{"compound": "Ag₂AuSn", "space_group": "I4̄m2, tetragonal", "method": "DFT (r2SCAN)", "D(E_F) [per eV per atom]": 0.20}
{"compound": "ScRh₂Sn", "space_group": "I4/mmm, tetragonal", "method": "DFT (r2SCAN)", "D(E_F) [per eV per atom]": 0.30}